r2SCAN+rVV10 predicts that a bilayer of α-In2Se3 (fourfold side down) in AbBcA CbBaC stacking (sites lettered from the bottom, anions in capitals) (remark: not checked against measurements; rough, as the gap is nearly or fully closed; a layer's own planes slip at some shifts, so it may keep its form only by symmetry) has an energy relative to AbBcA BaAcB stacking of 0.14 meV per unit cell, a change in electrostatic potential from the bottom vacuum to the top vacuum of -2502.9 mV and an interlayer charge transfer (electrons moved from the lower to the upper layer) of -4.23 ×10¹² cm⁻².
rev-vdW-DF2 gives a bilayer of α-In2Se3-type Ga2Se3 (fourfold side down) in AbBcA CbBaC stacking (sites lettered from the bottom, anions in capitals) (remark: not checked against measurements; rough, as the gap is nearly or fully closed; sensitive to the choice of valence shells) an energy relative to AbBcA BaAcB stacking of 0.55 meV per unit cell and an interlayer distance between facing atomic planes of 3.158 Å.
optB86b-vdW predicts that a bilayer of α-In2Se3-type Ga2S3 (fourfold side down) in AbBcA AcCbA stacking (sites lettered from the bottom, anions in capitals) (remark: not checked against measurements; sensitive to the choice of valence shells) has an energy relative to AbBcA BaAcB stacking of 72.05 meV per unit cell and an interlayer distance between facing atomic planes of 3.737 Å.